First-principles data

compound  space group  method  result
CaIr2GaGe  #129  DFT (r2SCAN)  PDOS(EF) of calcium 3d orbitals per eV per atom of Ca 0.25; PDOS(EF) of iridium 5d orbitals per eV per atom of Ir 0.33; PDOS(EF) of gallium 4s orbitals per eV per atom of Ga 0.059; PDOS(EF) of gallium 4p orbitals per eV per atom of Ga 0.32; PDOS(EF) of germanium 4s orbitals per eV per atom of Ge 0.055; PDOS(EF) of germanium 4p orbitals per eV per atom of Ge 0.20
V2Pd8Sb  #12  DFT (r2SCAN)  PDOS(EF) of vanadium 3d orbitals per eV per atom of V 1.45; PDOS(EF) of palladium 4d orbitals per eV per atom of Pd 0.34; PDOS(EF) of antimony 5s orbitals per eV per atom of Sb 0.059; PDOS(EF) of antimony 5p orbitals per eV per atom of Sb 0.36
CuAuSe2  C2/m  r2SCAN+rVV10  PDOS(EF) of copper 3d orbitals per eV per atom of Cu 0.098; PDOS(EF) of gold 5d orbitals per eV per atom of Au 0.094; PDOS(EF) of selenium 4p orbitals per eV per atom of Se 0.29
D03 triiron silicide  -  DFT (r2SCAN)  PDOS(EF) of iron 3d orbitals per eV per atom of Fe 0.76; PDOS(EF) of silicon 3p orbitals per eV per atom of Si 0.21
Zr4Ni  #2  DFT (r2SCAN)  PDOS(EF) of zirconium 4d orbitals per eV per atom of Zr 0.97; PDOS(EF) of nickel 3d orbitals per eV per atom of Ni 0.43
CaRhGa6  #123  DFT (r2SCAN)  PDOS(EF) of calcium 3d orbitals per eV per atom of Ca 0.25; PDOS(EF) of rhodium 4d orbitals per eV per atom of Rh 0.31; PDOS(EF) of gallium 4s orbitals per eV per atom of Ga 0.037; PDOS(EF) of gallium 4p orbitals per eV per atom of Ga 0.25
Sc3Zr13  Amm2  DFT (r2SCAN)  PDOS(EF) of scandium 3d orbitals per eV per atom of Sc 0.98; PDOS(EF) of zirconium 4d orbitals per eV per atom of Zr 1.34
BaCdSb2  I4/mmm  r2SCAN+rVV10  PDOS(EF) of barium 5d orbitals per eV per atom of Ba 0.18; PDOS(EF) of cadmium 4d orbitals per eV per atom of Cd 0.001; PDOS(EF) of antimony 5s orbitals per eV per atom of Sb 0.008; PDOS(EF) of antimony 5p orbitals per eV per atom of Sb 0.20